Computed values

regular As-As bond with added 2 F near the interface of Al₂O₃ on As-terminated In₀.₅Ga₀.₅As(001), bottom As-terminated (001) In₀.₅Ga₀.₅As/Al₂O₃ interface #2, site 1.2 Å into In₀.₅Ga₀.₅As
functional: DFT-HSE06
remark: one site in one model; the passivant doesn't stay bonded at the defect; includes a wider rearrangement of the stack; this method missed its lab check
0/-1 CTL relative to the In₀.₅Ga₀.₅As VBM: 0.07 eV
-1/-2 CTL relative to the In₀.₅Ga₀.₅As VBM: 0.37 eV

a Ga vacancy near the interface of pseudomorphic In0.5Ga0.5As on InP(001), 8.1 Å into the In0.5Ga0.5As from interface 1, at a site bonded to 4 As
functional: DFT-r2SCAN
remark: one site in one model; a metastable level in HSE06; a broken-symmetry spin state; the same calculation in HSE06 missed its lab check
-1/-2 CTL relative to the In₀.₅Ga₀.₅As VBM: 0.05 eV